Task: estimate the r2SCAN result for SrCa₃C₄O₁₂ (R32).
Answer: hole effective mass mh* in the (001) plane 4.2 m_e and hole eff. mass (c direction) 7.8 m_e

Q: What does r2SCAN+rVV10 give for SnIn₂SrCl₆ (R3)?
A: The hole effective mass mh* in the (001) plane is 1.9 m_e and the hole eff. mass (c direction) is 1.2 m_e.

Task: estimate the r2SCAN result for LiTiO(AsO4) (Pnma).
Answer: mh* along b 2.1 m_e, hole mass along the a-axis 3.8 m_e and hole eff. mass (c direction) 4.7 m_e

Q: What does r2SCAN+rVV10 give for NpHgSrI₆ (P312)?
A: The hole effective mass mh* in the (001) plane is 1.4 m_e and the hole eff. mass (c direction) is 3.3 m_e.

Q: What does r2SCAN+U give for NiBaF₅ (P2₁2₁2₁)?
A: The hole eff. mass (c direction) is 4.3 m_e, the mh* along b is 4.7 m_e and the hole mass along the a-axis is 6.2 m_e.

Task: estimate the r2SCAN result for Gd2Ti2O5S2 (I4/mmm).
Answer: hole effective mass mh* in the (001) plane 0.54 m_e

Task: estimate the r2SCAN+U+rVV10 result for TlAg2VCl6 (P1).
Answer: hole eff. mass (11° from c) 1.1 m_e, hole effective mass along a direction 10° from [11̄0] 1.8 m_e and hole effective mass along a direction 5° from [111̄] 12 m_e

Task: estimate the r2SCAN+rVV10 result for C₁₀H₈Br₂CdCl₂N₂ (P2₁/c).
Answer: hole effective mass at 5° from the a axis 1.8 m_e, valence-band hole effective mass at an angle of 5° to the reciprocal axis c* 8.1 m_e and mh* along b 18 m_e